formula, space group, case, method, result
Hf2ZrCN2, "Imm2, no. 44", -, r2SCAN, N(E) within ~0.2 eV of E_F 0.254 states/eV per atom
ZrN2, "Fm-3m, no. 225", at 6 GPa, r2SCAN+SOC, N(E) within ~0.2 eV of E_F 0.899 states/eV per atom; average electron speed at the Fermi level 4.651 10⁵ m/s
Fe2Co3Ni3, "P4mm, no. 99", -, PBEsol, N(E) within ~0.2 eV of E_F 0.794 states/eV per atom; spin polarization P close to the Fermi level -56.19 %; max. atomic spin moment m_s 2.675 μ_B
NiPdGeSi, "Pm, no. 6", -, r2SCAN, N(E) within ~0.2 eV of E_F 0.257 states/eV per atom